DFT results

Formula; Case; Functional; Remark; ²H C_Q [MHz]; ηQ
InGaZnO4 (amorphous, low density, 5.24 g/cm³); "H atom (neighbours In at 1.75 Å (which has 5 O); nearest O at 2.59 and 2.74 Å) at interstitial H (charge -1; as H on metal; nearest metals In at 1.7 Å, Ga at 2.7 Å, Zn at 3.0 Å, Zn at 3.3 Å and Ga at 3.5 Å)"; LAK on r²SCAN geometries; "such values missed their lab check, which had only other elements; a learned potential made the glass; usually not the lowest form at this charge"; 0.060; 0.06